Task: estimate the HISS result for Y on Hf's site in HfO2 (Pca21) (net spin 1 μB at charge 0 and 0 μB at charge -1) (remark: the same atoms are lower as another defect; the carrier changes its orbital on the way; such barriers missed their lab check, and real ones can be far lower).
Answer: hole capture barrier from Marcus theory (initial charge state -1) 0.02 eV